First-principles data

| formula | symmetry | case | functional | remark | result |
|---|---|---|---|---|---|
| ReSSe | - | sheet | GGA-PBE | - | DOS within ~0.2 eV of E$_{F}$ 0.530 states/eV per atom; in-plane ⟨Y$_{2D}$⟩ 86.89 N/m |
| CuSnO$_{2}$ | P4mm | uniaxial strain ∥ [001]: +4.5% | PBE+D3(BJ) | - | DOS within ~0.2 eV of E$_{F}$ 0.428 states/eV per atom; average v$_{F}$ 3.282 10⁵ m/s; σ (uniaxial, tension positive) 0.410 GPa |
| TiZrN$_{2}$ | P$\bar{6}$m2 | - | revTPSS | - | DOS within ~0.2 eV of E$_{F}$ 0.258 states/eV per atom; average v$_{F}$ 5.540 10⁵ m/s |
| orthorhombic Al4Ag2NbMo | Pmm2 | ε_biax = -0.8% in the (100) plane | GGA-PBE | - | DOS within ~0.2 eV of E$_{F}$ 0.603 states/eV per atom |
| GaAl2Bi3 | P3m1 | - | GGA-PBE | doubtful | DOS within ~0.2 eV of E$_{F}$ 0.023 states/eV per atom |
| In$_{2}$Te$_{3}$ | - | free-standing 2D crystal, +1.5% equibiaxial in-plane strain | r²SCAN+D3(BJ) | - | DOS within ~0.2 eV of E$_{F}$ 0.273 states/eV per atom |
| TiMoS$_{2}$Se$_{2}$ | P3m1 | - | LAK | doubtful | DOS within ~0.2 eV of E$_{F}$ 0.130 states/eV per atom |
| Cu5FBr4 | I4/mmm | at 9 GPa | GGA-PBEsol | - | DOS within ~0.2 eV of E$_{F}$ 0.074 states/eV per atom |